First-principles data

Formula	Functional	Remark	Nearest-neighbour distance to Ru at the saddle point for the most facile hop [Å]	Perpendicular height at the transition state for the most favourable hop, referenced to the clean surface's highest atom [Å]	Bader charge at the transition state for the most favourable hop [e]	Adatom local spin magnetic moment, magnitude, by Hirshfeld analysis at the saddle of the minimum-barrier hop [μ_B]
isolated Cu adatom on Ru(0001) whose top layer contains Ni at a fraction of 1/4	r²SCAN+rVV10	the program warned about an electronic state; the added element's arrangement is assumed	2.42	1.94	0.06	0.00